Calculated properties

- amorphous SiO2 with 4.1 OH/nm², reaction O-[C3H9Si]* + WCl5 → O-WCl4* + [C3H9Si]Cl at a full inhibitor layer of (dimethylamino)trimethylsilane (bound by SiMe3(NMe2) + H* → SiC3H9* + C2H7N; 2.8 per nm²), less one molecule per cell,, 1.45 nm² slab cell, gas phase at 10 Pa: transition-state theory on optB88-vdW//r2SCAN+rVV10 (remark: not checked against measurements; an unconfirmed saddle; one patch of a glass that a learned potential made; the slab has a lower form; with estimated vibrations) log10 of the rate constant of the reaction from the adsorbed state in s⁻¹ (400 °C) 0.3
- amorphous Al2O3 with 7.2 OH/nm², reaction SiMe3(OMe) → SiMe3* + OMe* (SiMe3(OMe) = methoxytrimethylsilane), 1.11 nm² slab cell, gas phase at 10 Pa: transition-state theory on HSE06-D3(BJ)//r2SCAN+rVV10 (remark: r2SCAN+rVV10 missed its lab check on sticking probabilities; one patch of a glass that a learned potential made; the slab has a lower form; with estimated vibrations) log10 of the rate constant of the reaction from the adsorbed state in s⁻¹ (250 °C) 2.2
- β-Si3N4(0001) surface terminated with 6.0 OH nm⁻² and 6.0 NH nm⁻², reaction O-[C3H9Si]* + HfCl4 → O-HfCl3* + [C3H9Si]Cl at a full inhibitor layer of (dimethylamino)trimethylsilane (bound by SiMe3(NMe2) + H* → SiC3H9* + C2H7N; 2.0 per nm²), 1.50 nm² slab cell, gas phase at 10 Pa: transition-state theory on rev-vdW-DF2//r2SCAN+rVV10 (remark: not checked against measurements; the slab has a lower form; with estimated vibrations) log10 of the rate constant of the reaction from the adsorbed state in s⁻¹ (250 °C) -7.2
- bare (100) face of TiN, reaction [C4H9S]* + TiCl4 → Cl* + [C4H9S]TiCl3* at a full inhibitor layer of butanethiol (bound by BuSH → C4H9S* + ½ H2; 5.6 per nm²), 1.78 nm² slab cell, gas phase at 10 Pa: transition-state theory on optB88-vdW//r2SCAN+rVV10 (remark: not checked against measurements; a higher saddle may lie on the way; from a constrained structure, not a true saddle; the reference layer relaxed to a lower form; the top may be a constrained point on the way into the layer; with estimated vibrations) log10 of the rate constant of the reaction from the adsorbed state in s⁻¹ (250 °C) -15.2
- amorphous HfO2 with 6.7 OH/nm², reaction [C5H9O2]* + HfCp(NMe2)3 → NMe2* + [C5H9O2]Hf(C5H5)(NMe2)2* (HfCp(NMe2)3 = (cyclopentadienyl)tris(dimethylamido)hafnium) at a full inhibitor layer of pivalic acid (bound by tBuCOOH + OH* → C5H9O2* + H2O; 3.3 per nm²), 1.19 nm² slab cell, gas phase at 10 Pa: transition-state theory on HSE06-D3(BJ)//r2SCAN+rVV10 (remark: not checked against measurements; from a constrained structure, not a true saddle; one patch of a glass that a learned potential made; with estimated vibrations) log10 of the rate constant of the reaction from the adsorbed state in s⁻¹ (250 °C) -20.0
- W (110), bare, reaction [C5H14NSi]* + AlCl3 → Cl* + [C5H14NSi]AlCl2* at a full inhibitor layer of (dimethylamino)trimethylsilane (bound by SiMe3(NMe2) → SiC5H14N* + ½ H2; 2.0 per nm²), 1.48 nm² slab cell, gas phase at 10 Pa: transition-state theory on optB88-vdW//r2SCAN+rVV10 (remark: not checked against measurements; a higher saddle may lie on the way; from a constrained structure, not a true saddle; with estimated vibrations) log10 of the rate constant of the reaction from the adsorbed state in s⁻¹ (250 °C) -6.3
- Mo (110), bare, reaction [C5H13O2Si]* + Mo(NtBu)2(NMe2)2 → NMe2* + [C5H13O2Si]Mo(NtBu)2(NMe2)* (Mo(NtBu)2(NMe2)2 = bis(tert-butylimido)bis(dimethylamido)molybdenum) at a full inhibitor layer of trimethoxy(propyl)silane (bound by Si(nPr)(OMe)3 → SiC5H13O2* + CH2O* + ½ H2; 2.0 per nm²), 1.54 nm² slab cell, gas phase at 10 Pa: transition-state theory on rev-vdW-DF2//r2SCAN+rVV10 (remark: not checked against measurements; from a constrained structure, not a true saddle; with estimated vibrations) log10 of the rate constant of the reaction from the adsorbed state in s⁻¹ (250 °C) -19.6
- Cu native-oxide surrogate, Cu2O(100) with 5.6 bridging OH per square nanometer, reaction SiMe2(NMe2)2 → SiMe2(NMe2)* + NMe2* (with further changes of bonds; SiMe2(NMe2)2 = bis(dimethylamino)dimethylsilane), 1.43 nm² slab cell, gas phase at 10 Pa: transition-state theory on optB88-vdW//r2SCAN+rVV10 (remark: r2SCAN+rVV10 missed its lab check on sticking probabilities; the saddle covers only part of the step; with estimated vibrations) log10 of the rate constant of the reaction from the adsorbed state in s⁻¹ (250 °C) -3.5
- AlN(0001) slab in which three of every four top aluminum atoms carry NH2 and the fourth carries NH3, reaction N-H* + Ru(chd)(CO)3 → N-Ru(CO)3(chd·H)* (with further changes of bonds; Ru(chd)(CO)3 = tricarbonyl(1,3-cyclohexadiene)ruthenium), 1.00 nm² slab cell, gas phase at 10 Pa: transition-state theory on ωB97M-V//r2SCAN+rVV10 (remark: r2SCAN+rVV10 missed its lab check on sticking probabilities; the polar slab has an unscreened field; with estimated vibrations) log10 of the rate constant of the reaction from the adsorbed state in s⁻¹ (250 °C) -14.9
- hydroxylated monoclinic ZrO2(-111) with 4.5 bridging OH nm⁻², reaction O-H* + Ru(tmm)(CO)3 → O-Ru(CO)3(tmm·H)* (Ru(tmm)(CO)3 = tricarbonyl(trimethylenemethane)ruthenium) at a full inhibitor layer of (dimethylamino)trimethylsilane (bound by SiMe3(NMe2) + H* → SiC3H9* + C2H7N; 3.0 per nm²), 1.33 nm² slab cell, gas phase at 10 Pa: transition-state theory on optB88-vdW//r2SCAN+rVV10 (remark: not checked against measurements; from a constrained structure, not a true saddle; with estimated vibrations) log10 of the rate constant of the reaction from the adsorbed state in s⁻¹ (250 °C) -27.3
- bare Ru(0001), reaction Hf(OtBu)4 → Hf(OtBu)3* + OtBu* (Hf(OtBu)4 = tetrakis(tert-butoxo)hafnium) at a full inhibitor layer of acetic acid (bound by AcOH → C2H3O2* + ½ H2; 7.6 per nm²), 1.57 nm² cell, gas at 10 Pa: transition-state theory on rev-vdW-DF2//r2SCAN+rVV10 (remark: not checked against measurements; a surface atom is drawn up, over an unknown barrier; from a constrained structure, not a true saddle; the inhibitors move aside, over an unknown barrier; with estimated vibrations) log10 of the rate constant of the reaction from the adsorbed state in s⁻¹ (250 °C) -62.0
- amorphous Ta2O5 with 4.7 OH per nm², reaction [C4H9O3P]H* + Hf(NMe2)4 → [C4H9O3P]Hf(NMe2)3* + HNMe2 (Hf(NMe2)4 = tetrakis(dimethylamido)hafnium) at a full inhibitor layer of butylphosphonic acid (bound by BuPO3H2 + OH* → PC4H10O3* + H2O; 4.7 per nm²), less one molecule per cell,, 1.27 nm² cell, gas at 10 Pa: transition-state theory on optB88-vdW//r2SCAN+rVV10 (remark: not checked against measurements; one patch of a glass that a learned potential made; the reference layer relaxed to a lower form; the slab has a lower form; with estimated vibrations) log10 of the rate constant of the reaction from the adsorbed state in s⁻¹ (250 °C) 11.1, log10 of the reverse rate constant in s⁻¹ (250 °C) 4.3, Arrhenius activation energy of desorption of the gaseous product (250 °C) 0.50 eV, log10 of the rate constant of desorption of the gaseous product in s⁻¹ (250 °C) 11.2, log10 of the reaction probability per collision (250 °C) 0.0
- Cl-terminated Si(100)-(2×1), one Cl per surface dimer atom, reaction PH3 → PH2* + H* (opening one of the surface's Si-Si bonds), 1.18 nm² slab cell, gas phase at 10 Pa: transition-state theory on optB88-vdW//r2SCAN+rVV10 (remark: r2SCAN+rVV10 missed its lab check on sticking probabilities; with estimated vibrations) log10 of the rate constant of the reaction from the adsorbed state in s⁻¹ (250 °C) -6.9
- Co (0001), bare, reaction [C5H14NSi]* + CoCp2 → C5H5* + [C5H14NSi]Co(C5H5)* (CoCp2 = bis(cyclopentadienyl)cobalt) at a full inhibitor layer of (dimethylamino)trimethylsilane (bound by SiMe3(NMe2) → SiC5H14N* + ½ H2; 2.0 per nm²), 1.47 nm² slab cell, gas phase at 10 Pa: transition-state theory on rev-vdW-DF2//r2SCAN+rVV10 (remark: not checked against measurements; from a constrained structure, not a true saddle; its electronic state is in doubt; with estimated vibrations) log10 of the rate constant of the reaction from the adsorbed state in s⁻¹ (250 °C) -14.3
- Cu (111), bare, reaction Ru(tmm)(CO)3 → Ru(CO)3* + tmm* (Ru(tmm)(CO)3 = tricarbonyl(trimethylenemethane)ruthenium) at a full inhibitor layer of CF3COOH (bound by CF3COOH → C2O2F3* + ½ H2; 6.1 per nm²), 1.48 nm² slab cell, gas phase at 10 Pa: transition-state theory on rev-vdW-DF2//r2SCAN+rVV10 (remark: not checked against measurements; a surface atom is drawn up, over an unknown barrier; from a constrained structure, not a true saddle; with estimated vibrations) log10 of the rate constant of the reaction from the adsorbed state in s⁻¹ (250 °C) -18.5